Interstitial Li in In3AlAs4 (space group P-43m) (an ordered alloy) was studied in DD-RSH-CAM + a hydrogenic model with r2SCAN's band mass (remark: a lower state may be missing; spin-orbit coupling matters here, and is left out; this method missed its lab check), where its transition level above valence band (+1/0) equals 1.15 eV and its transition level below conduction band (+1/0) equals 0.00 eV.

Within DD-r2SCAN, the Sc_Ga-v_Ga complex in hexagonal GaN (in its lowest form at each charge) (remark: not checked against measurements) is found to have a transition level above valence band (-1/-2) of 2.14 eV, a pressure coefficient of the transition level's height above the valence band (-1/-2) of 3 meV/GPa and a pressure coefficient of the transition level's depth below the conduction band (-1/-2) of 35 meV/GPa.

Within DD-r2SCAN, C on O's site next to Zr on Ga's site in β-Ga2O3 (space group C2/m) (in its lowest form at each charge) (remark: the pair may not be bound; its two charges lie on unlike sites or axes; not checked against measurements) is found to have a transition level above valence band (+1/-1) of 3.97 eV, a pressure coefficient of the transition level's height above the valence band (+1/-1) of 18 meV/GPa and a pressure coefficient of the transition level's depth below the conduction band (+1/-1) of 26 meV/GPa.

Within HISS, a vanadium dopant on an Y site in cubic Y₂O₃ (space group Ia3̄) (on the Y site with 6 O neighbours at a mean 2.28 Å, net spin 0 μB at charge +2 and 1 μB at charge +1) (remark: this method missed its lab check) is found to have a transition level above valence band (+2/+1) of 2.00 eV and a transition level below conduction band (+2/+1) of 4.42 eV.

an extra Rh atom in densified amorphous SiO2 (mean over cells' lowest sites) was studied in r2SCAN+rVV10 on r2SCAN geometries (remark: not checked against measurements; the glass is a bond-switching model; inside a band), where its transition level above valence band (+3/+2) equals -0.72 eV.

A Ge_Zn center in zinc-blende ZnTe (net spin 1 μB at charge +1 and 0 μB at charge 0) was studied in DFT-r2SCAN (remark: this method missed its lab check), where its transition level above valence band (+1/0) equals 0.58 eV and its transition level below conduction band (+1/0) equals 1.22 eV.

W-site Al paired with a neighbouring Se vacancy in free-standing ML 2H-WSe₂ was studied in rev-vdW-DF2 (remark: such values missed their lab check), where its transition level above valence band (-1/-2) equals 1.94 eV, its transition level below conduction band (-1/-2) equals -0.34 eV and its transition level relative to the vacuum level (-1/-2) equals -3.38 eV.

The Ga_Zr-v_O complex in monoclinic ZrO₂ (space group P2₁/c) (in its lowest form at each charge) was studied in DFT-HSE06 (remark: its two charges lie on unlike sites or axes; not checked against measurements), where its transition level above valence band (+1/-1) equals 3.77 eV, its pressure coefficient of the transition level's height above the valence band (+1/-1) equals 7 meV/GPa and its pressure coefficient of the transition level's depth below the conduction band (+1/-1) equals -11 meV/GPa.